Computed values

Q: What does DFT-HSE06 give for Ag on Zn's site in wurtzite ZnO in P63mc (charge +1, spin 1, about Cs symmetry, nucleus: Zn with 4 O at 1.95 to 1.99 Å, 3.17 Å from the atom with the most spin, mean of 2 alike) (remark: the isotropic part lacks core polarization)?
A: The isotropic ⁶⁷Zn hyperfine coupling a is -4.28 MHz and the axial ⁶⁷Zn hyperfine coupling b (A∥ = a + 2b) is -0.57 MHz.

Q: What does DD-PBE0 on HSE06 geometries give for a defect pair of Ga-site Si and a Zn-on-Ga antisite in indium gallium zinc oxide in P2/m (Ga and Zn ordered in rows, charge +1, spin 1/2, about C1 symmetry, nucleus: Zn with 5 O at 1.95 to 2.17 Å, part of the defect, 2.15 Å from the atom with the most spin) (remark: the isotropic part lacks core polarization)?
A: The isotropic ⁶⁷Zn hyperfine coupling a is -9.59 MHz and the axial ⁶⁷Zn hyperfine coupling b (A∥ = a + 2b) is 0.25 MHz.